formula  space group  theory  remark  CBM effective mass [m₀]
Ga2Y3N5  R3m  r2SCAN  -  0.18
Cs2FeGeTe4  I-42m  r2SCAN  doubtful  1.37
Li2Mg2SbBi  P4mm  SCAN  doubtful  0.68
ScAsS4  P-1  LDA  -  0.68